Compound & Space group & Method & Result \\
\hline
Cd1 F8 Mn2 Sr1 & Cmmm & r2SCAN+U & main component V$_{zz}$ of the EFG tensor at Sr 4.39 ×10²¹ V/m²; asymmetry parameter η of the Sr EFG tensor 0.17; Sr NQCC (absolute value) 32.4 MHz; highest NQR transition frequency for Sr 5.39 MHz; main component V$_{zz}$ of the EFG tensor at Cd 0.96 ×10²¹ V/m²; asymmetry parameter η of the Cd EFG tensor 0.61 \\
Ag1 Ba2 Bi3 Pd4 & P$\bar{4}$m2 & r2SCAN+rVV10 & main component V$_{zz}$ of the EFG tensor at Ba 1.26 ×10²¹ V/m²; asymmetry parameter η of the Ba EFG tensor 0.38; Ba NQCC (absolute value) 7.16 MHz; highest NQR transition frequency for Ba 3.67 MHz; main component V$_{zz}$ of the EFG tensor at Ag 6.71 ×10²¹ V/m²; asymmetry parameter η of the Ag EFG tensor 0.00 \\
Br6 Ca2 Sr1 & C2/m & r2SCAN+rVV10 & main component V$_{zz}$ of the EFG tensor at Sr 3.07 ×10²¹ V/m²; asymmetry parameter η of the Sr EFG tensor 0.48; Sr NQCC (absolute value) 22.6 MHz; highest NQR transition frequency for Sr 3.70 MHz; main component V$_{zz}$ of the EFG tensor at Ca 0.99 ×10²¹ V/m²; asymmetry parameter η of the Ca EFG tensor 0.02 \\
H3 La2 N1 & C2/m & r2SCAN & main component V$_{zz}$ of the EFG tensor at N -0.82 ×10²¹ V/m²; asymmetry parameter η of the N EFG tensor 0.46; N NQCC (absolute value) 0.404 MHz; highest NQR transition frequency for N 0.350 MHz \\